Simulation summary

elementary step *AlH3(N(CH3)3) → *AlH3 + *N(CH3)3 on the (111) surface of iridium by harmonic transition-state theory on optB88-vdW//rev-vdW-DF2 (remark: the same calculation in rev-vdW-DF2 missed its lab check on barriers; it probably has a faster way to split; only an estimate, as no saddle converged) → log10 of the forward rate coefficient in s⁻¹ at 200 °C -3.6, log10 of the forward rate coefficient in s⁻¹ at 300 °C -0.5, log10 of the forward rate coefficient in s⁻¹ at 400 °C 1.7, log10 of the reaction probability per gas-surface collision at 300 °C 0.0
O elimination from cyclo[CH(O)CHCHCHCHCH]* to give C6H6* and O* on the (10-11) facet of Ru by harmonic transition-state theory on optB88-vdW//rev-vdW-DF2 (remark: the same calculation in rev-vdW-DF2 missed its lab check on barriers) → log10 of the forward rate coefficient in s⁻¹ at 200 °C 8.7, log10 of the forward rate coefficient in s⁻¹ at 300 °C 9.5, log10 of the forward rate coefficient in s⁻¹ at 400 °C 10.1, common logarithm of the rate constant of the back reaction in s⁻¹ per site, at 300 °C and unit coverages -0.6